First-principles data

## ZnGaInO4 (P2/m), In vacancy (VIn), Ga and Zn ordered in rows, charge -1, spin 1, on the In site with 6 O at a mean 2.19 Å, about C2h symmetry, nucleus: In with 6 O at 2.12 to 2.28 Å, 3.98 Å from the atom with the most spin, mean of 2 alike
DD-PBE0 on HSE06 geometries results
remark: this charge is never the stable one
e²Qq/h of ¹¹⁵In: -135 MHz
atomic spin population (Voronoi partitioning): 0.000 electrons

## amorphous SiO2 with 4.1 OH per nm², band of the antisymmetric deformation of CH3 bonded to C (mixed with the scissor of CH2 bonded to C and N; antisymmetric deformation of CH3 bonded to N; 7 modes per cell) at the reacting site before the step O-H* + O-Hf(NEtMe)3* → (O)2Hf(NEtMe)2* + HNEtMe (earlier: Hf(NEtMe)4 binds at O-H and loses NEtMe as HNEtMe), 1.5 nm² cell
GGA-PBEsol results
remark: not checked against measurements; one small patch, and a learned potential made the glass; rough, from few k-points
IR intensity per cell summed over both in-plane directions: 36 km/mol

## Ru(0001), with a full layer of H in fcc hollows, C atom (in C4HF6; bonded to F and 2 C) of reacted hexafluorobutadiene (turned into C4HF6 (with H from the slab, on Ru)), coverage 0.99 per nm²
RPBE ΔSCF on r2SCAN+rVV10 geometries results
remark: its lab check passed, but had no case like this; other products may be lower
C 1s binding energy (referenced to the Fermi level, calibrated to one measured line): 286.53 eV

## tetragonal HfO2, substitutional Cr impurity at the Hf site (CrHf)
DD-RSH-CAM results
remark: this charge state isn't settled
shortest Cr–O separation, defect charge +2: 1.62 angstrom
magnitude of the Cr displacement from its lattice site for defect charge +2: 0.00 angstrom
shortest Cr–O separation, defect charge +1: 1.70 angstrom
magnitude of the Cr displacement from its lattice site for defect charge +1: 0.00 angstrom
shortest Cr–O separation, defect charge 0: 1.80 angstrom
magnitude of the Cr displacement from its lattice site for defect charge 0: 0.02 angstrom

## hydrogen-terminated silicon (110) surface with one H atom on each topmost Si, reaction BuSH → SBu* + H* (by S-H scission, opening one of the surface's Si-Si bonds; BuSH = butanethiol), lateral cell area: 1.25 nm²
optB88-vdW//r2SCAN+rVV10 results
remark: not checked against measurements
reaction energy to the adsorbed products, relative to the separated reactants: -0.43 eV